crystal	system	theory	remark	EB(F 1s) (EF = 0, calibrated to one experimental line) [eV]
bare NiAl(110)	F atom (bonded to Si; one of 2 alike) of intact adsorbed SiF2, coverage 1.08 per nm²	r²SCAN ΔSCF on r²SCAN+rVV10 geometries	its lab check passed, but had no case like this	685.50